## CaMgSi2O6 in non-crystalline form, reaction Ca-O + NH3 → Ca-NH2 + H-O of one molecule with one Ca-O bond, single typical site, bond length 2.41 Å, first shell of target Ca: 7 O, of leaving O: 1 Si and 3 Ca, angles to the bond at O: 98°, 101°, 161°
transition-state theory on r2SCAN+rVV10 results
remark: not checked against measurements; a learned potential made the glass; other bonds change too; may be several orders of magnitude too high; the search is unsure in glasses with a metal; the attacked bond doesn't fully break; includes a lasting rearrangement of the glass; no tunnelling or back reaction
decadic logarithm of the rate in s⁻¹, normalised per bond, with the dissolved molecules in equilibrium with 1 bar of gas at 25 °C: -19.1